First-principles data

Cs2AgF4 (Cmce, No. 64), on the r2SCAN structure | r²SCAN with its own U and V | spin moment per Ag atom 0.57 μB